{"formula": "substitutional Al at the Ru site of the Σ5 (210)[001] symmetric tilt grain boundary in CsCl-type RuAl", "case": "Ru site at 0.5 Å from the GB plane, 1 antisite/1.19 nm²", "xc": "r²SCAN", "remark": "not checked against measurements", "ΔE_seg from a substitutional site in bulk RuAl (negative = attractive) [eV]": -0.13}